First-principles data

monoclinic CH₈BeF₄LiNO [P2₁/c, No. 14] | r2SCAN+rVV10 | mean Bader charge (F): -0.89 e
triclinic C₁₈H₆Br₂Cl₆N [P1̄, No. 2] | r2SCAN+rVV10 | mean Bader charge (C): 0.11 e | mean Bader charge (H): 0.11 e | mean Bader charge (N): -1.28 e | mean Bader charge (Br): -0.04 e | mean Bader charge (Cl): -0.22 e
HgGa2Br8 [C2/m] | r2SCAN+rVV10 | mean Bader charge (Hg): 0.78 e | mean Bader charge (Ga): 1.40 e | mean Bader charge (Br): -0.45 e
tetragonal Rh₅V₄As₅ [I4̄, No. 82] | DFT (r2SCAN) | mean Bader charge (V): 1.26 e | mean Bader charge (Rh): -0.70 e | mean Bader charge (As): -0.31 e
rhombohedral Mg₇Y₂ [R3̄m, No. 166] | DFT (r2SCAN) | mean Bader charge (Y): 1.25 e
monoclinic MnZrP [P2₁/m, No. 11] | DFT (r2SCAN) | mean Bader charge (Zr): 1.47 e | mean Bader charge (Mn): 0.24 e | mean Bader charge (P): -1.71 e
monoclinic GaSr₂SbP [P2₁/m, No. 11] | r2SCAN+rVV10 | mean Bader charge (Sr): 1.41 e | mean Bader charge (Ga): -0.09 e | mean Bader charge (Sb): -1.12 e | mean Bader charge (P): -1.61 e
YTiBO5 [C2/c] | DFT (r2SCAN) | mean Bader charge (Y): 2.28 e | mean Bader charge (Ti): 2.37 e | mean Bader charge (B): 2.42 e | mean Bader charge (O): -1.41 e
C6H6O6U [Pnnm] | r2SCAN+rVV10 | mean Bader charge (U): 3.11 e | mean Bader charge (H): 0.10 e | mean Bader charge (C): 0.52 e | mean Bader charge (O): -1.14 e
orthorhombic Mn₂₃B₂C₄ [Imm2, No. 44] | DFT (r2SCAN) | mean Bader charge (Mn): 0.36 e | mean Bader charge (B): -1.13 e | mean Bader charge (C): -1.53 e
monoclinic Ag₂SrBr₄ [C2/m, No. 12] | r2SCAN+rVV10 | mean Bader charge (Ag): 0.49 e | mean Bader charge (Sr): 1.60 e | mean Bader charge (Br): -0.64 e
Y2Ni2Si2C [C2/m] | DFT (r2SCAN) | mean Bader charge (Y): 1.71 e | mean Bader charge (Ni): -0.40 e | mean Bader charge (Si): -0.59 e | mean Bader charge (C): -1.44 e
YSb5O12 [R-3m] | DFT (r2SCAN) | mean Bader charge (Y): 2.34 e | mean Bader charge (Sb): 2.68 e | mean Bader charge (O): -1.31 e
rhombohedral palladium monoselenide [R3m, No. 160] | DFT (r2SCAN) | mean Bader charge (Pd): 0.20 e | mean Bader charge (Se): -0.20 e
orthorhombic GaPSe₄ [C222₁, No. 20] | r2SCAN+rVV10 | mean Bader charge (Ga): 1.05 e | mean Bader charge (P): 0.52 e | mean Bader charge (Se): -0.39 e
Rb2ZnCo3F12 [P-1] | r2SCAN+U | mean Bader charge (Rb): 0.94 e | mean Bader charge (Zn): 1.54 e | mean Bader charge (Co): 1.86 e | mean Bader charge (F): -0.75 e
orthorhombic PdMgSr [Pnma, No. 62] | DFT (r2SCAN) | mean Bader charge (Sr): 1.27 e | mean Bader charge (Mg): 1.23 e | mean Bader charge (Pd): -2.49 e
Ca3Ga2Sn4 [C2/m] | DFT (r2SCAN) | mean Bader charge (Ca): 1.38 e | mean Bader charge (Ga): -0.32 e | mean Bader charge (Sn): -0.87 e
monoclinic CeSr₃Na₂S₆ [C2/m, No. 12] | r2SCAN+rVV10 | mean Bader charge (Na): 0.86 e | mean Bader charge (Sr): 1.51 e | mean Bader charge (Ce): 1.99 e | mean Bader charge (S): -1.37 e
La4CoIn [C2/m] | DFT (r2SCAN) | mean Bader charge (La): 0.79 e | mean Bader charge (Co): -1.36 e | mean Bader charge (In): -1.80 e
CsTl(NO3)2 [C2/c] | DFT (r2SCAN) | mean Bader charge (Cs): 0.92 e | mean Bader charge (Tl): 0.87 e | mean Bader charge (N): 0.88 e | mean Bader charge (O): -0.59 e
orthorhombic SnAu₆Ag [Amm2, No. 38] | DFT (r2SCAN) | mean Bader charge (Ag): 0.25 e | mean Bader charge (Au): -0.18 e | mean Bader charge (Sn): 0.81 e
tetragonal Cu₂ScGe₂ [P4/nmm, No. 129] | DFT (r2SCAN) | mean Bader charge (Sc): 1.61 e | mean Bader charge (Cu): -0.30 e | mean Bader charge (Ge): -0.51 e
hexagonal Zr₂YB₆ [P6/mmm, No. 191] | DFT (r2SCAN) | mean Bader charge (Y): 1.59 e | mean Bader charge (Zr): 1.65 e | mean Bader charge (B): -0.81 e